DFT results

gaseous CHF2O⁺, singlet, rearranged, cation of: difluoromethoxy radical by ωB97X-D3(BJ) -> net charge on each F atom from Hirshfeld population analysis 0.10 e, Hirshfeld charge of the oxygen atom -0.01 e
gaseous CHF2O⁻, singlet, anion of: difluoromethoxy radical by ωB97X-D3(BJ) -> net charge on each F atom from Hirshfeld population analysis -0.27 e, sum of Hirshfeld atomic charges in the CH group 0.03 e, Hirshfeld charge of the oxygen atom -0.49 e